With r2SCAN+rVV10, we obtain for NiSr2Ba in Cmcm, No. 63 a geometric thickness of one layer (without vdW radii) of 4.39 Å, a basal spacing of the crystal of 7.14 Å and a minimum interatomic separation between neighbouring layers of 4.47 Å.